Computed values

a lone Au adatom on biaxially stretched single-layer WS2 (3% tensile strain) was studied in r²SCAN+rVV10 (remark: this method missed its lab check on barriers), where its hopping diffusion barrier in the easiest direction equals 0.099 eV. an isolated Al adatom on a 1T-HfSe2 monolayer was studied in PBEsol (remark: the same calculation in r2SCAN+rVV10 missed its lab check on barriers), where its hopping diffusion barrier in the easiest direction equals 0.236 eV. a single platinum adatom on titanium (0001) subjected to 3% in-plane biaxial compression was studied in r²SCAN+rVV10 (remark: not checked against measurements; probably depends on the cell's size; the clean slab's structure differs between functionals), where its hopping diffusion barrier in the easiest direction equals 0.229 eV. Within rev-vdW-DF2, a single Au adatom on monolayer 1T-PtS2 (remark: the same calculation in r2SCAN+rVV10 missed its lab check on barriers) is found to have a hopping diffusion barrier in the easiest direction of 0.177 eV. a lone Ni atom adsorbed on W(110) with both in-plane lattice constants expanded by 3% was studied in r²SCAN+rVV10 (remark: not checked against measurements), where its hopping diffusion barrier in the easiest direction equals 0.484 eV. Within RPBE, a single Cu adatom on Al(111) with Mg in a quarter of its top layer (remark: not checked against measurements; the added element's arrangement is assumed) is found to have a hopping diffusion barrier in the easiest direction of 0.534 eV and a barrier for exchange with a surface atom of 0.301 eV. a lone Pt ad-atom directly on TaC(100), with no layer in between was studied in RPBE (remark: the same calculation in r2SCAN+rVV10 missed its lab check on barriers), where its hopping diffusion barrier in the easiest direction equals 0.319 eV. Within r²SCAN+rVV10, a single W adatom on Mo-substituted Cu(111) (Mo in 1/4 of the top layer) (remark: not checked against measurements; the adatom is metastable, as it's lower once it enters or rearranges the surface; it may sink or react before it hops; the adatom is partly embedded, or the surface buckles under it; the added element's arrangement is assumed) is found to have a hopping diffusion barrier in the easiest direction of 0.267 eV and a barrier for exchange with a surface atom of 0.436 eV.